Simulation summary

HSE06 gives Cd4S3Se (I4/mmm) an energy of formation of -0.63 eV/atom.

MS1 gives ordered SrMgSe₀.₅S₁.₅ (Pmm2) an energy of formation of -1.83 eV/atom.

PBEsol predicts that NaOsO₃ (R-3c) has a volume of 10.8 Å³/atom.

r2SCAN predicts that Cu2InGaS4 (I-4) (-1.5% uniaxial strain along [110]) has a lowest optical phonon at the zone centre (negative if imaginary) of 75.53 cm⁻¹.